compound & symmetry & system & theory & remark & result \\
\hline
AuIr₂Si₄ & R-3m, No. 166 & recoil-free γ-ray resonance absorption by iridium-193 & r2SCAN & - & quadrupole splitting (Ir) -0.80 mm/s; field gradient Vzz (Ir) -5.20 ×10²¹ V/m²; field gradient's asymmetry (Ir) 0.00 \\
Sn₄IrRuMg₂ & Amm2, No. 38 & - & r2SCAN & - & quadrupole coupling size (Ir) 161 MHz; highest NQR line (Ir) 80.8 MHz \\
Al₃Au₂IrZr₂Hf & Amm2, No. 38 & recoil-free γ-ray resonance absorption by gold-197 & r2SCAN & - & quadrupole splitting (Au) -1.07 mm/s; field gradient Vzz (Au) -9.94 ×10²¹ V/m²; field gradient's asymmetry (Au) 0.28 \\
Ir₅V₄Mg & P4/mmm, No. 123 & - & r2SCAN & - & Curie Weiss temperature 156 K \\
Cr2FeNi & Cmm2 & - & r2SCAN & - & plasma frequency 2.96 eV; rms Fermi velocity 2.21 ×10⁵ m/s; resistivity times mean free path 15.0 ×10⁻¹⁶ Ω m²; lowest plasma frequency 2.38 eV; highest plasma frequency 3.56 eV; resistivity times mean free path along best axis 10.6 ×10⁻¹⁶ Ω m² \\
HgVS2 & Pmc21 & - & r2SCAN & With all its spins parallel, the crystal lies 22 meV per spin above this order in r2SCAN, which is far more than in the model. So its spins don't follow the model, and none of these values can be relied on & Curie Weiss temperature 196 K \\
orthorhombic Nb₃B₄(101) deposited on rhombohedral Ge₄As₂Te₇(0001) & - & - & r²SCAN+rVV10 with HSE06 band edges & this method failed a lab check: a barrier's change between two metals on one substrate & electron barrier 0.28 eV \\
MgGeO₃ ilmenite & - & Ge-on-Mg antisite defect (Ge_Mg), under the most favorable growth conditions for the defect & r²SCAN with HSE06 band edges & further charges may be stable & formation energy with Fermi level in mid gap 0.18 eV \\
Tc₂Cl₈F & C2/m, No. 12 & - & r2SCAN & - & slowest magnon speed 4.7 km/s \\
a-Sb-Se-In (32 at.% Se and 13 at.% In, balance Sb) & - & - & r²SCAN with HSE06's shift & a learned potential made the glass; this method failed a lab check: Tauc gap, between like materials & calculated Tauc gap 0.293 eV \\
AlAgP₂S₆ & C2, No. 5 & - & r²SCAN+rVV10 & - & rms displacement at 298 K (P, a) 0.081 Å; rms displacement at 298 K (P, b) 0.082 Å; rms displacement at 298 K (P, c) 0.106 Å; rms displacement at 298 K (S, a) 0.098 Å; rms displacement at 298 K (S, b) 0.098 Å; rms displacement at 298 K (S, c) 0.117 Å \\
IrV₂B₂ & Pnnm, No. 58 & recoil-free γ-ray resonance absorption by iridium-193 & r2SCAN & - & quadrupole splitting (Ir) 2.99 mm/s; field gradient Vzz (Ir) 19.4 ×10²¹ V/m²; field gradient's asymmetry (Ir) 0.09 \\
Ba₅B₄O₁₀F₂ & C2/c, No. 15 & temperature: 300 K & r2SCAN & - & median free path (heat carriers) 7.8 nm; median lifetime (heat carriers) 4.0 ps \\
Zn₂MoO₇Te & P2₁, No. 4 & O self-interstitial (Oᵢ), under the most favorable growth conditions for the defect & r²SCAN with HSE06 band edges & further charges may be stable & formation energy with Fermi level at valence band top (charge +2) -0.32 eV \\
Ba₃Te₂O₉ & P6₃/mmc, No. 194 & Y-for-Ba substitution (Y_Ba), 4f (1/3, 2/3, z) with z = 0.56, growth limit where the defect's ΔHf is lowest & r²SCAN with HSE06 band edges & - & formation energy with Fermi level in mid gap 1.99 eV \\
tetragonal TiBaO₃ & P4mm, No. 99 & Fe-for-Ba substitution (Fe_Ba), under the most favorable growth conditions for the defect & r²SCAN with HSE06 band edges & By its imaginary polar vibration the perfect crystal would distort at 0 K, and these numbers are for the undistorted form & formation energy with Fermi level in mid gap 0.72 eV \\